cubic BN (F4̄3m, no. 216), N knock-on, bonded to 4 B, 184-atom cell at 0 K, kicked along [-0.08 -1 -0.75], 33° from pointing at a bonded neighbour, on a line that passes 0.4 Å from the N atom 2.5 Å ahead, one trajectory after a recoil of 32.6 eV by r2SCAN molecular dynamics → excess potential energy over the defect-free crystal at t = 27.34 fs 26.45 eV, excess potential energy over the defect-free crystal at t = 39.51 fs 22.66 eV, excess potential energy over the defect-free crystal at t = 57.96 fs 22.69 eV, excess potential energy over the defect-free crystal at t = 88.26 fs 21.29 eV, excess potential energy over the defect-free crystal at t = 130.58 fs 21.65 eV